Crystal & System & Method & Average two-dimensional elastic modulus E2D [N/m] \\
\hline
CdI2 & sheet & r2SCAN & 24.43 \\
Pb₂SSe & nanosheet & PBEsol & 44.74 \\
TiSSe & nanosheet & MACE-MPA-0 (machine-learned potential) & 62.95 \\
GeBrI & nanosheet & SevenNet-l3i5 (machine-learned potential) & 25.26 \\
tungsten ditelluride (WTe₂) & nanosheet & PET-OMAD-S (machine-learned potential) & 89.74 \\
InCl & sheet & PET-OMat-S (machine-learned potential) & 10.83 \\
PbBrI & nanosheet & PBE & 14.01 \\
carbon (C) & nanosheet & MACE-MPA-0 (machine-learned potential) & 283.9 \\
TiS2 & sheet & GFN1-xTB (tight binding) & 50.84 \\
Sc₂SeTe₂ & nanosheet & PBEsol & 71.63 \\
PbSb₂Te₄ & nanosheet & r2SCAN & 78.50 \\
lead sulfide (PbS) & nanosheet & r2SCAN & 52.59 \\
AlN & sheet & PBEsol & 112.8 \\
molybdenum diselenide (MoSe₂) & nanosheet & PET-OMAD-S (machine-learned potential) & 102.7 \\
B₃P₂N & nanosheet & PET-OMAD-S (machine-learned potential) & 155.8 \\
ReSSe & nanosheet & SevenNet-l3i5 (machine-learned potential) & 37.54 \\